First-principles data

1. zinc-blende AlP (F-43m), Pd on Al's site: DD-RSH-CAM shortest Pd–P bond length, q = +1 2.33 Å, off-center displacement of Pd (charge state +1) 0.24 Å, shortest Pd–P bond length, q = -1 2.36 Å, off-center displacement of Pd (charge state -1) 0.17 Å, shortest Pd–P bond length, q = -2 2.36 Å, off-center displacement of Pd (charge state -2) 0.06 Å
2. InAl3P4 (P-43m), interstitial Pd, an ordered alloy: DD-RSH-CAM shortest Pd–P bond length, q = +1 2.38 Å